Calculated properties

Task: estimate the r²SCAN ΔSCF energy and orbital transition dipole, with a fixed refractive index result for hBN with C on B(-1,-1) B(0,0) B(1,0) B(1,1) N(-1,-1) N(0,0) N(1,0) and Be on B(0,-1) at (+0.8, +1.8)% strain.
Answer: radiative lifetime 1.62 ns